[CCSD(T)//ωB97X-D3(BJ)] protonolysis reaction Ti(CH3)Cl3 + CH3CH(CH3)OH → Ti(CH3CH(CH3)O)Cl3 + CH4 in the gas phase (remark: the same calculation in ωB97M-V missed its lab check on activation energies; its basis overbinds saddles with such heavy atoms, so the barrier is probably too low): enthalpy barrier at 298 K with respect to the free reactants on the singlet potential energy surface = 26.4 kJ mol⁻¹
[CCSD(T)//ωB97X-D3(BJ)] protonolysis reaction ZrCl4(g) + PH3(g) → Zr(PH2)Cl3(g) + HCl(g) (remark: the same calculation in ωB97M-V missed its lab check on activation energies; its basis overbinds saddles with such heavy atoms, so the barrier is probably too low): enthalpy barrier at 298 K with respect to the free reactants on the singlet potential energy surface = 148.1 kJ mol⁻¹
[PW6B95-D3(BJ)//ωB97X-D3(BJ)] gas-phase protolysis Ru(acac)3 + HI → Ru(acac)2I + Hacac, Hacac: acetylacetone (enol), acac: acetylacetonate (remark: the same calculation in ωB97M-V missed its lab check on activation energies): enthalpy of the doublet transition state relative to the separated reactants at 298 K = 52.3 kJ mol⁻¹
[PBE0-D3(BJ)//ωB97X-D3(BJ)] Ta((CH3)3CN)(N(CH3)2)3 + SiH4 → Ta((CH3)3CNH)(N(CH3)2)3(SiH3) addition channel in the gas phase (remark: not checked against measurements): enthalpy barrier at 298 K with respect to the free reactants on the singlet potential energy surface = 95.1 kJ mol⁻¹
[PBE0-D3(BJ)//ωB97X-D3(BJ)] protonolysis reaction InH(CH3)2(g) + H2(g) → InH2(CH3)(g) + CH4(g) (remark: the same calculation in ωB97M-V missed its lab check on activation energies): enthalpy barrier at 298 K with respect to the free reactants on the singlet potential energy surface = 127.3 kJ mol⁻¹
[CCSD(T)//ωB97X-D3(BJ)] protonolysis reaction GaF3(g) + CH3SH(g) → Ga(CH3S)F2(g) + HF(g) (remark: the same calculation in ωB97M-V missed its lab check on activation energies; the saddle lies below the separated products; its basis overbinds saddles with such heavy atoms, so the barrier is probably too low): enthalpy barrier at 298 K with respect to the free reactants on the singlet potential energy surface = -39.5 kJ mol⁻¹
[PW6B95-D3(BJ)//ωB97X-D3(BJ) (ωB97X-V for some structures)] the gas-phase protolysis RuOF4 + HCOOH → RuO(HCOO)F3 + HF (remark: the same calculation in ωB97M-V missed its lab check on activation energies; the saddle lies below the separated products): enthalpy barrier at 298 K with respect to the free reactants on the singlet potential energy surface = -22.4 kJ mol⁻¹
[CCSD(T)//ωB97X-D3(BJ)] the gas-phase ligand exchange WO2Cl2 + SiH2Cl2 → WH(O)2Cl + SiHCl3 (remark: not checked against measurements; its basis overbinds saddles with such heavy atoms, so the barrier is probably too low): enthalpy barrier at 298 K with respect to the free reactants on the singlet potential energy surface = 101.8 kJ mol⁻¹
[r2SCAN-D4//ωB97X-D3(BJ)] vapor-phase ligand metathesis of Sn(CH3)2Cl2 with Al(CH3)3 giving Sn(CH3)3Cl and Al(CH3)2Cl (remark: not checked against measurements): enthalpy barrier at 298 K with respect to the free reactants on the singlet potential energy surface = -0.7 kJ mol⁻¹
[ωB97M-V//ωB97X-D3(BJ)] protonolysis reaction TaBr2Cl3(g) + HCl(g) → TaBrCl4(g) + HBr(g) (remark: this method missed its lab check on activation energies): enthalpy barrier at 298 K with respect to the free reactants on the singlet potential energy surface = 15.6 kJ mol⁻¹
[PBE0-D3(BJ)//ωB97X-D3(BJ)] protolysis of CpIn by HI in the gas phase, giving InI and cyclopentadiene (remark: the same calculation in ωB97M-V missed its lab check on activation energies): enthalpy barrier at 298 K with respect to the free reactants on the singlet potential energy surface = 17.7 kJ mol⁻¹
[PW6B95-D3(BJ)//ωB97X-D3(BJ)] formation of Mo(OH)Cl4F from MoOCl4 and HF via gas-phase addition (remark: not checked against measurements): enthalpy barrier at 298 K with respect to the free reactants on the singlet potential energy surface = 100.9 kJ mol⁻¹
[PBE0-D3(BJ)//ωB97X-D3(BJ) (ωB97X-V for some structures)] the gas-phase protolysis Ni(dmap)2 + CH3OH → Ni(CH3O)(dmap) + Hdmap, Hdmap: 1-dimethylamino-2-propanol, dmap: 1-dimethylamino-2-propoxide (remark: the same calculation in ωB97M-V missed its lab check on activation energies; the saddle lies below the separated products): ΔH‡(298 K) relative to separated reactants on the triplet surface = -40.9 kJ mol⁻¹
[PW6B95-D3(BJ)//ωB97X-D3(BJ)] the gas-phase protolysis MgCp2 + N2H4 → Mg(NH2NH)Cp + CpH (remark: the same calculation in ωB97M-V missed its lab check on activation energies; the saddle lies below the separated products): enthalpy barrier at 298 K with respect to the free reactants on the singlet potential energy surface = 68.5 kJ mol⁻¹
[r2SCAN-D4//ωB97X-D3(BJ)] the gas-phase reaction Mo(N(CH3)2)4 + Si(NH2)4 → Mo(NHSi(NH2)3)(N(CH3)2)3 + HN(CH3)2, second reactant: a molecular model of an amino group; surface modeled: silicon nitride (remark: not checked against measurements; another of the model's groups binds in the highest saddle, which may lie too low): enthalpy barrier at 298 K with respect to the free reactants on the singlet potential energy surface = 28.4 kJ mol⁻¹
[PBE0-D3(BJ)//ωB97X-D3(BJ)] gas-phase oxidative addition Rh(MeCp) + CH3CH2I → Rh(C2H5)(MeCp)I (remark: the same calculation in ωB97M-V missed its lab check on activation energies; backside and radical paths weren't searched): ΔH‡(298 K) relative to separated reactants on the triplet surface = -65.8 kJ mol⁻¹